Simulation summary

Q: What does LDA give for polar orthorhombic HfO₂ (space group 29) with a cation-site Ti fraction of 12.5% (unstressed, one Hf₂₈Ti₄O₆₄ special quasi-random structure, single-domain, long axis labelled 1, positive 3 along the polarization relative to the fluorite parent phase) (remark: not checked against measurements)?
A: The piezoelectric constant d31 is -3.3 pm/V, the piezoelectric constant d32 is -2.0 pm/V, the piezoelectric constant d15 is -3.6 pm/V and the piezoelectric constant d24 is 9.0 pm/V.

Task: estimate the PBEsol result for wurtzite AlN with Sc on 45.8% of the cation sites (stress-free, one quasi-random Al26Sc22N48 cell, single domain) (remark: uncertain, as one strain is very soft).
Answer: piezoelectric constant d31 -78.0 pm/V and piezoelectric constant d15 -1.4 pm/V

Task: estimate the PBEsol result for ZrO₂:Sc (Pca2₁, 18.8% cation-site substitution, 4.69% of O sites vacant for charge balance) (unstressed, one Zr₂₆Sc₆O₆₁ special quasi-random structure, single-domain, long axis labelled 1, positive 3 along the polarization relative to the fluorite parent phase) (remark: not checked against measurements; a more distorted form of the stress-free polar phase is lower).
Answer: piezoelectric constant d31 9.0 pm/V, piezoelectric constant d32 -5.7 pm/V, piezoelectric constant d15 6.1 pm/V and piezoelectric constant d24 33.5 pm/V

Task: estimate the PBEsol result for Hf₀.₅Zr₀.₅O₂:Er (Pca2₁, 18.8% cation-site substitution, 4.69% of O sites vacant for charge balance) (unstressed, one Hf₁₃Zr₁₃Er₆O₆₁ special quasi-random structure, single-domain, long axis labelled 1, positive 3 along the polarization relative to the fluorite parent phase) (remark: not checked against measurements; a more distorted form of the stress-free polar phase is lower).
Answer: piezoelectric constant d31 1.9 pm/V, piezoelectric constant d32 -2.1 pm/V, piezoelectric constant d15 1.8 pm/V and piezoelectric constant d24 11.5 pm/V

Q: What does LDA give for ZrO₂:Tm (Pca2₁, 18.8% cation-site substitution, 4.69% of O sites vacant for charge balance) (unstressed, one Zr₂₆Tm₆O₆₁ special quasi-random structure, single-domain, long axis labelled 1, positive 3 along the polarization relative to the fluorite parent phase) (remark: not checked against measurements; the polar phase is strongly distorted)?
A: The piezoelectric constant d31 is 4.8 pm/V, the piezoelectric constant d32 is -2.3 pm/V, the piezoelectric constant d15 is 5.3 pm/V and the piezoelectric constant d24 is 9.2 pm/V.

Q: What does PBEsol give for Hf₀.₇₅Zr₀.₂₅O₂:La (Pca2₁, 12.5% cation-site substitution, 3.12% of O sites vacant for charge balance) (unstressed, one Hf₂₁Zr₇La₄O₆₂ special quasi-random structure, single-domain, long axis labelled 1, positive 3 along the polarization relative to the fluorite parent phase) (remark: not checked against measurements; uncertain, as one strain is very soft)?
A: The piezoelectric constant d31 is -2.5 pm/V, the piezoelectric constant d32 is -4.1 pm/V, the piezoelectric constant d15 is 1.7 pm/V and the piezoelectric constant d24 is 8.1 pm/V.

Q: What does r2SCAN+rVV10 give for polar orthorhombic ZrO₂ with both Ge substitution (6.25% of cation sites) and uncompensated O-site vacancies (3.12% of O sites) (unstressed, one Zr₃₀Ge₂O₆₂ special quasi-random structure, single-domain, long axis labelled 1, positive 3 along the polarization relative to the fluorite parent phase) (remark: not checked against measurements)?
A: The piezoelectric constant d31 is -4.1 pm/V, the piezoelectric constant d32 is -4.2 pm/V, the piezoelectric constant d15 is -6.6 pm/V and the piezoelectric constant d24 is 8.2 pm/V.

Q: What does LDA give for polar orthorhombic (Pca21) ZrO2 with La on 12.5% of the cation sites, Si on 6.25% of the cation sites and compensating vacancies on 3.12% of the O sites (stress-free, one quasi-random Zr26La4Si2O62 cell, single domain, axis 1 the long one and 3 along the polarization as counted from fluorite) (remark: not checked against measurements; the polar phase is strongly distorted)?
A: The piezoelectric constant d31 is -3.4 pm/V, the piezoelectric constant d32 is 2.4 pm/V, the piezoelectric constant d15 is 1.3 pm/V and the piezoelectric constant d24 is 13.7 pm/V.

Q: What does HSE06 give for ZrO₂ in the polar orthorhombic Pca2_1 structure with Gd replacing 6.25% and Ga replacing 6.25% of the cations, charge-balanced by vacancies on 3.12% of the O sites (unstressed, one Zr₂₈Gd₂Ga₂O₆₂ special quasi-random structure, single-domain, long axis labelled 1, positive 3 along the polarization relative to the fluorite parent phase) (remark: not checked against measurements; uncertain, as one strain is very soft)?
A: The piezoelectric constant d31 is 78.1 pm/V, the piezoelectric constant d32 is -52.9 pm/V, the piezoelectric constant d15 is -4.2 pm/V and the piezoelectric constant d24 is 14.0 pm/V.

Q: What does LDA give for wurtzite GaN doped with 25% Sb on the cation sites (fully relaxed, single Ga₃₆Sb₁₂N₄₈ SQS, single domain) (remark: the same calculation in r2SCAN+rVV10 missed its lab check; the gap is narrow, which makes responses unsure)?
A: The piezoelectric constant d31 is 1.6 pm/V and the piezoelectric constant d15 is -4.0 pm/V.

Q: What does LDA give for beryllium- and zirconium-codoped wurtzite AlN, with 12.5% and 12.5% of cation sites occupied, respectively (fully relaxed, single Al₃₆Be₆Zr₆N₄₈ SQS, single domain) (remark: the same calculation in r2SCAN+rVV10 missed its lab check; linear only in small strains)?
A: The piezoelectric constant d31 is -5.5 pm/V and the piezoelectric constant d15 is -2.7 pm/V.

Q: What does PBEsol give for ZrO₂ in the polar orthorhombic Pca2_1 structure with La replacing 6.25% and Gd replacing 6.25% of the cations, charge-balanced by vacancies on 3.12% of the O sites (unstressed, one Zr₂₈La₂Gd₂O₆₂ special quasi-random structure, single-domain, long axis labelled 1, positive 3 along the polarization relative to the fluorite parent phase) (remark: not checked against measurements; the polar phase is strongly distorted; uncertain, as one strain is very soft)?
A: The piezoelectric constant d31 is 17.9 pm/V, the piezoelectric constant d32 is -8.6 pm/V, the piezoelectric constant d15 is 13.2 pm/V and the piezoelectric constant d24 is 30.3 pm/V.